HSEsol run on triclinic Cr₃Se₄ (chromium selenide) [P1̄] finished: maximum site-projected spin moment = 3.445 μ_B; vs expt.: Cr3Se4 (C2/m): ordered moment 4 μB (for Cr, 4.2 K, Cr I site)
r2SCAN meta-GGA run on Al2CO [I-42d], N substituting for O, 1 in 8 finished: substitutional energy = 4.0 eV
BEEF-vdW run on tetragonal intermetallic BaMg₂Sn₂ [P4/nmm], (100) surface plane, 7.3 Å film finished: D(E) averaged from about 0.2 eV below to about 0.2 eV above EF = 0.428 states/eV per atom
PET-OMat-S (machine-learned potential) run on tetragonal Sc₅SiTe₄ [I4/m] finished: single-crystal elastic constant C44 = 21.62 GPa, Poisson's ratio νH in the Hill approximation = 0.281, longitudinal wave velocity of the polycrystalline aggregate = 4.415 km s⁻¹, polycrystalline transverse sound velocity = 2.437 km s⁻¹, θD^el = 277.2 K
HSEsol run on kesterite-type Cu₂ZnGeS₄ finished: computed max. energy gap near EF = 2.032 eV, computed energy separation between the highest filled and lowest empty states = 2.032 eV; vs expt.: band gap 1.85 eV (kesterite, direct)
DFT (PBEsol) run on tetragonal BaIn₄Ge₂ (barium indium germanide) [P4₂/mnm], (001) surface plane, 11.2 Å film finished: surface energy = 0.5 J/m²
GW (G₀W₀@r2SCAN) run on Mg₃Hf₂TiN₆ (magnesium hafnium titanium nitride), film, in (100) orientation,, about 13 Å thick (on the ordered crystal's own axes), with Zn for the outermost Mg finished: computed bandgap energy = 2.2 eV
revTPSS run on cubic intermetallic CrAl₇ [Fm3̄m], neutral aluminum-on-chromium antisite defect, 32-atom cell, Al-rich (remark: doubtful: it includes the strain energy of another functional's geometry) finished: formation enthalpy = -0.1 eV